AcSb5O12 (R-3m) | r²SCAN | computed volume deformation potential of the minimum direct band gap: -4.91 eV | hydrostatic bulk modulus: 85.1 GPa